SCAN run on HgSTe4 in Pmmn (remark: doubtful) finished: D(E) averaged from about 0.4 eV below to about 0.4 eV above EF = 0.481 states/eV per atom
HSE run on BaCaZrTiO6 in F-43m, at the lattice parameters of SrCaZrTiO6 finished: calculated direct band gap = 3.979 eV
GGA-PBE run on YSc2InN4 in P4mm, at 5 GPa finished: change in cell volume = -2.782 %
r²SCAN run on ordered CdSe0.5Te0.5 in R3m finished: frequency of the lowest Γ-point optical mode (negative values denote imaginary frequencies) = 30.82 cm⁻¹